Within MACE-MPA-0 (machine-learned potential), orthorhombic ordered Mg0.75Zn0.25O (Cmmm) ((001) biaxial strain, ε = +2.4%) is found to have a cell volume per atom of 10.1 Å3/atom.
Within GFN1-xTB (tight binding), cubic ordered GaSb0.25As0.75 (P-43m) is found to have a cell volume per atom of 25.3 Å3/atom.